Calculated properties

Formula  Space group  Method  Remark  Energy relative to the Cmmm structure [meV/atom]
tetragonal bismuth orthotantalate  I4₁/amd, No. 141  DFT-LDA  doubtful: it includes the strain energy of another functional's geometry  38.24